Within r²SCAN+rVV10, SrEu2SbI3 [P4/mmm] is found to have a mean energy of the filled antimony 5p states measured from the Fermi level of -1.90 eV, an I 5p electron count per atom (filled states) of 5.4 and a mean energy of the filled iodine 5p states measured from the Fermi level of -4.56 eV.